{"formula": "CH3C(CH)(CH3)N(ads) → CH3C(CH)CH3(ads) + N(ads) on hexagonal MoSi2(10-11) (Si termination)", "xc": "optB88-vdW//rev-vdW-DF2", "remark": "not checked against measurements", "ΔEr (each adsorbed species calculated separately) [eV]": 0.35}
{"formula": "diamond cubic Si", "case": "interstitial F next to substitutional In (F_i–In_Si), charge state 0, C1 symmetry, close to Cs", "xc": "PBEsol at r2SCAN's lattice", "d(F–Si) at the defect (64-atom host supercell, 1 k-point) [angstrom]": 1.677}
{"formula": "gaseous ZnCp", "case": "name: (cyclopentadienyl)zinc", "xc": "ωB97M-V without VV10//ωB97X-D3(BJ)", "total dipole moment [D]": 0.27}
{"formula": "gas-phase ion-pair formation e⁻ + YCp3 → YCp2⁺ + Cp⁻ + e⁻", "xc": "ωB97M-V//ωB97X-D3(BJ)", "remark": "not checked against measurements", "thermodynamic threshold (T = 0 K) [eV]": 7.06}
{"formula": "a (110) superlattice of perovskite SrTiO3 and SrHfO3", "case": "1 and 1 cation planes in turn, stress-free, space group P21, pseudocubic axes a ≤ b, single domain at 0 K and fixed strain", "xc": "PBEsol", "remark": "the same calculation in r2SCAN+rVV10 missed its lab check; the cell is polar, so this may be a frozen ferroelectric's response; omits the quantum motion that keeps real SrTiO3 non-polar", "min. principal dielectric constant (static)": 26.3, "intermediate principal value of the static permittivity tensor": 42.1, "largest principal zero-frequency dielectric constant": 56.0}
{"formula": "isolated neutral He–Zn diatomic system", "case": "lowest electronic state found, unrestricted calculation", "xc": "scalar-relativistic r2SCAN", "⟨S²⟩ at 0.6 Å": 0.00, "⟨S²⟩ at 0.7 Å": 0.00, "⟨S²⟩ at 0.8 Å": 0.00, "⟨S²⟩ at 0.9 Å": 0.00, "⟨S²⟩ at 1 Å": 0.00, "⟨S²⟩ at 1.1 Å": 0.00}
{"formula": "tetragonal polymorph of HfO2 (P42/nmc) with tellurium replacing 3.12% of the host cations", "case": "fully relaxed, single Hf31TeO64 SQS", "xc": "r2SCAN+rVV10", "remark": "the tetragonal cell is distorted, and is tetragonal only on average; the atoms moved further after the cell was relaxed, which leaves some stress", "effective coordination number of Te": 4.8, "average first-shell bond length of Te [angstrom]": 2.080, "effective coordination number of Hf": 6.5, "average first-shell bond length of Hf [angstrom]": 2.129, "effective coordination number of O": 3.2, "average first-shell bond length of O [angstrom]": 2.129}
{"formula": "AgTaO3 in the hexagonal 4H structure", "case": "P-62c phase, no external stress", "xc": "HSE06 on r2SCAN+rVV10 geometries", "remark": "not checked against measurements; the 4H hexagonal cell's phonons weren't tested", "computed band gap [eV]": 2.35}
{"formula": "OH-terminated a-MoO3 (4.1 OH/nm²) as a model for molybdenum native oxide", "case": "reaction MoCl5 → MoCl4* + Cl* at a full inhibitor layer of 3-hexyne (bound by hexyne + H* → C6H11*; 2.7 per nm²), less one molecule per cell,, surface cell area 1.46 nm²", "xc": "HSE06-D3(BJ)//r2SCAN+rVV10", "remark": "not checked against measurements; a product has no bond to the surface, and might desorb; its electronic state is in doubt; one patch of a glass that a learned potential made", "energy change of reaction from isolated reactants to adsorbed products [eV]": -1.41}
{"formula": "amorphous In-Ga mixed oxide with a molar In-to-Ga ratio of 1:5", "case": "O atom (bonded to 3 Ga; 2.66 Å from the defect) at interstitial H (charge -1; as H on metal; nearest metals Ga at 1.5 Å, Ga at 2.5 Å, In at 2.5 Å, Ga at 3.0 Å and Ga at 3.2 Å)", "xc": "r2SCAN", "remark": "not checked against measurements; a learned potential made the glass; usually not the lowest form at this charge; includes a lasting rearrangement of the glass; without the cell's charged background, about 0.2 eV higher per unit of positive charge; with the core hole its sign may differ", "O 1s binding energy shift in the initial-state approximation, relative to the O mean in the pristine film [eV]": -0.37, "change in the atom's initial-state O 1s binding energy on introducing the defect [eV]": -0.25}
{"formula": "structural model 3 of the Si(001)/SiO2 interface", "case": "Si dangling bond (backed by three Si, a centre of the Pb family) with P in place of the Si near the interface, 0.9 Å deep in Si, measured from interface 1", "xc": "HSE06", "remark": "one site in one model; not checked against measurements", "passivation reaction energy (negative if exothermic) exchanging atoms with black P and Si (Fermi level at mid-gap of Si) [eV]": -1.66}
{"formula": "Al3Sc", "sg": "Pm-3m", "case": "Ga on Sc's site at the coherent twin boundary on (111), twin and matrix are mirror images", "xc": "r2SCAN (VASP)", "relaxation volume at a bulk-like site far from the fault plane [Å³]": 1.4}
{"formula": "Al adatom on Al-terminated fluorite AuAl2(111)", "case": "bulk-truncated surface, most stable termination", "xc": "PBEsol + transition-state theory with r2SCAN vibrations", "remark": "the same calculation in r2SCAN missed its lab check on pure metals' adatoms; this ideal face wouldn't be stable in equilibrium", "log10 D of the defect itself, not weighted by its concentration, in cm²/s at 300 °C": -8.8}
{"formula": "a-InGaZnO4", "case": "O atom (neighbours Ga at 1.86 Å (which has 3 O), In at 2.18 Å (5 O), In at 2.19 Å (5 O); 3.08 Å from the defect) at an O vacancy (charge +1; the missing O was bonded to 1 In, 1 Ga and 1 Zn; nearest metals Ga at 1.7 Å, Zn at 2.1 Å, In at 2.4 Å, Zn at 3.0 Å and Ga at 3.5 Å)", "xc": "LAK on r2SCAN geometries", "remark": "a learned potential made the glass; this form is never the stable one in HSE06", "s contribution to the local spin moment in the PAW sphere [electrons]": 0.006, "p-orbital spin population in the atom's PAW sphere [electrons]": 0.058}
{"formula": "gas-phase DEA channel RuF(CO) + e⁻ → RuF⁻ + CO", "xc": "CCSD(T)//ωB97X-D3(BJ)", "remark": "not checked against measurements", "thermodynamic threshold (T = 0 K) [eV]": 0.49}
{"formula": "a-In2O3", "case": "O atom (bonded to 4 In; 3.62 Å from the defect) at interstitial H (charge +1; as a hydroxyl; nearest metals In at 2.5 Å, In at 2.6 Å, In at 2.9 Å, In at 3.1 Å and In at 3.3 Å)", "xc": "r2SCAN", "remark": "such values missed their lab check; a learned potential made the glass; the structure isn't a minimum in HSE06", "nuclear quadrupole coupling constant C_Q of ¹⁷O [MHz]": -1.84, "EFG tensor asymmetry": 0.48}